| crystal | space group | theory | remark | result |
|---|---|---|---|---|
| RaSiH6 | R-3m | r²SCAN | - | magnitude of the H quadrupole coupling constant 0.069 MHz; frequency of the uppermost H NQR line 0.055 MHz |
| Fr2BiCuCl6 | Fm-3m | HSE06 | - | theoretical band-gap energy 2.1 eV |
| Cm | Fm-3m | r²SCAN | - | unscreened intraband plasma energy 3.98 eV; −ε′/ε″ (633 nm) 0.37; fraction of incident sunlight absorbed by an opaque specimen 37 %; daylight transmission at 10 nm thickness 22 %; average interband dielectric loss factor ε″ over the 800–2500 nm band 38 |
| CsPtSn2 | Cmcm | r²SCAN | - | volume-normalised absorption cross-section of a small spherical particle in water over 400–700 nm 19 μm²/μm³; volume-normalised absorption cross-section of a small spherical particle in water over 700–1350 nm 6.0 μm²/μm³ |
| La3Pt4Al2 | C2/m | r²SCAN | - | V/N 22 Å^3/atom |
| KAgNpBr6 | P-31c | r2SCAN+rVV10 | - | average electron effective mass 17.00 m0 |
| FrTaTeO6 | P312 | r²SCAN | - | average Bader charge of Fr 0.94 e; average Bader charge of Ta 3.01 e; average Bader charge of Te 3.41 e; average Bader charge of O -1.23 e |
| Ba2CuZnSn2 | P-6m2 | r²SCAN | - | intensity reflection coefficient at 450 nm 29 %; intensity reflection coefficient at 550 nm 41 %; intensity reflection coefficient at 633 nm 55 %; intensity reflection coefficient at 650 nm 55 % |
| Ca5Sb2As2 | Cmce | r2SCAN+rVV10 shifted to the HSE06 gap | - | refractive index na at 589 nm 3.56; RI at 589 nm (along b) 3.63; n (E ∥ c, λ = 589 nm) 3.78 |
| SnNb(PO4)2 | C2/m | r²SCAN | - | elastic stiffness constant C11 97.0 GPa; elastic stiffness constant C12 55.9 GPa; elastic stiffness constant C13 37.5 GPa; elastic stiffness constant C22 174 GPa; elastic stiffness constant C23 79.7 GPa; elastic stiffness constant C33 106 GPa |
| SrMg2 | Fd-3m | r²SCAN | - | EFG Vzz (Sr) 0.00 ×10²¹ V/m²; EFG Vzz (Mg) 0.01 ×10²¹ V/m² |
| La2Ni4GeAs3 | P-4m2 | r²SCAN | metallic, and in good metals electrons carry most of the heat | B/G 2.13; longitudinal speed of sound 5.04 km s⁻¹; transverse sound velocity 2.70 km s⁻¹; average sound velocity 3.02 km s⁻¹; Debye temperature 350 K; glass limit of κ_lat 0.88 W/m-K |
| Tl2SrO2 | R-3m | r2SCAN+rVV10 | - | VB1–VB2 splitting 0.89 eV |
| NaUPd6 | P4/mmm | r²SCAN | - | D(EF) 0.62 per eV per atom |
| RhIr2Zn3Ga3 | P-62m | r²SCAN | - | volume-normalised absorption cross-section of a small spherical particle in water over 400–700 nm 18 μm²/μm³; volume-normalised absorption cross-section of a small spherical particle in water over 700–1350 nm 4.5 μm²/μm³ |
| Mg6IrPd5 | Cmmm | r²SCAN | - | D(EF) 0.30 per eV per atom |